monoclinic HfO2 (space group P21/c), W on Hf's site next to a vacancy of O, charge 0, spin 1, on the O site with 4 Hf at a mean 2.20 Å, about C1 symmetry, nucleus: W with 6 O at 2.06 to 2.19 Å, part of the defect and with the most spin | HSE (remark: transition-metal guests' couplings missed their lab check; the orbital term is left out, and may be large; the isotropic part lacks core polarization; in a test radical the isotropic part was over 25% off the all-electron value) | axial hyperfine parameter b for ¹⁸³W (with A∥ = a + 2b): 8.40 MHz